First-principles data

1. Ca2Ni5C3 in #127: r²SCAN average Bader volume of Ca 12.5 Å³, average Bader volume of Ni 14.5 Å³, average Bader volume of C 10.5 Å³
2. RbHS3 in P21: r2SCAN+rVV10 B_0 16 GPa
3. DyPtSn in P-62m: r²SCAN interband part of Im ε(ω) at a photon energy of 3 eV 18, interband part of Im ε(ω) at a photon energy of 5 eV 8.4
4. C7H5BF2O3 in P21/c: r2SCAN+rVV10 electron density-of-states effective mass 8.8 mₑ, effective conduction band density of states (300 K) 6.5e+20 per cm³, gap to the next-higher conduction band 0.00 eV, hole effective mass m_p* 3.4 mₑ, density of states effective mass of holes 3.9 mₑ, effective density of states in the valence band at 300 K 2e+20 per cm³
5. W3Te4 in #148: r2SCAN+rVV10 D(E_F) with spin-orbit interaction 0.34 per eV per atom
6. Ca4Fe3CrO10 in #14: r2SCAN+U elastic tensor component C11 234 GPa, elastic tensor component C12 98.7 GPa, elastic tensor component C13 111 GPa, elastic tensor component C22 211 GPa, elastic tensor component C23 93.4 GPa, elastic tensor component C33 217 GPa
7. YTiO3Br in #12: r²SCAN mean atomic volume 15.8 Å3/atom
8. CdSiAsP in #24: r²SCAN EFG tensor eigenvalue V_zz for Cd 6.21 ×10²¹ V/m², EFG asymmetry parameter η at the Cd site 0.29, EFG tensor eigenvalue V_zz for Si -0.20 ×10²¹ V/m², EFG asymmetry parameter η at the Si site 0.67, EFG tensor eigenvalue V_zz for As -12.4 ×10²¹ V/m², EFG asymmetry parameter η at the As site 0.89
9. Mg3AgZn8 in R3m: r²SCAN formation energy -0.14 eV/atom
10. BiNi2ScO6 in #146: r2SCAN+U average electron effective mass 0.58 mₑ
11. GeH4 in #19: r2SCAN+rVV10 nearest-neighbour Ge–H distance 1.52 Å
12. Ba2Y2Bi2S in #139: r2SCAN+rVV10 Bi 6p-band center vs. E_F (occupied states) -2.71 eV, S 3p orbital occupancy per atom 4.7, S 3p-band center vs. E_F (occupied states) -5.42 eV